First-principles data

HfTiIr6 (Fm-3m); PET-MAD-S 1.6 (machine-learned potential); aggregate shear-wave velocity VS 3.004 km s⁻¹; Debye temperature from elastic constants 402.7 K
CdZn2S2Se (C222), (001) plane strained biaxially by +1.5%; PET-MAD-S 1.6 (machine-learned potential) (remark: without LO-TO splitting); top zone-centre optical mode 312 cm^-1